Computed values

With TASK on r2SCAN+rVV10 geometries, we obtain for a zero-bias MIM junction of FE HfO₂(001) (Pca2_1) with Mo(110) on both sides (8 cation planes thick, bcc Mo strained to fit the film, abrupt single-domain model, polarization counted from cubic fluorite, with 1/2 N added for each outermost cation at its top interface, at the bottom electrode) (remark: the same calculation in r2SCAN+rVV10 missed its lab check; includes any change in the interface's bonding) a change in electron Schottky barrier height on polarization reversal (P away from minus toward the electrode) of -0.51 eV.

With LDA on r2SCAN+rVV10 geometries, we obtain for a short-circuited ZrN(111)/Hf₀.₅Zr₀.₅O₂(001)/ZrN(111) capacitor with a polar Pca2_1 film and N-terminated electrodes (abrupt monodomain MFM stack, ordered alloy of 8 cation layers, rs-ZrN strained to the ferroelectric's lattice, P with respect to cubic fluorite) (remark: the same calculation in r2SCAN+rVV10 missed its lab check; the electrode is strained by up to 6.7%; an electrode reconstructed; includes any change in the interface's bonding) a change in electron Schottky barrier height on polarization reversal (P away from minus toward the electrode) of -0.48 eV.

With PBEsol on r2SCAN+rVV10 geometries, we obtain for a shorted capacitor of polar (Pca21) HfO2 (001) between W(110) electrodes (8 cation planes thick, bcc W strained to fit the film, abrupt single-domain model, polarization counted from cubic fluorite, with 1/2 O added and 1/2 H added for each outermost cation at its top interface, at the top electrode) (remark: the same calculation in r2SCAN+rVV10 missed its lab check; includes any change in the interface's bonding) a change in electron Schottky barrier height on polarization reversal (P away from minus toward the electrode) of -0.06 eV.

With RPBE on r2SCAN+rVV10 geometries, we obtain for a shorted capacitor of polar (Pca21) ZrO2 (001) between Ti(0001) electrodes (8 cation planes thick, hcp Ti strained to fit the film, abrupt single-domain model, polarization counted from cubic fluorite) (remark: the same calculation in r2SCAN+rVV10 missed its lab check; includes any change in the interface's bonding) a change in electron Schottky barrier height on polarization reversal (P away from minus toward the electrode) of 0.31 eV.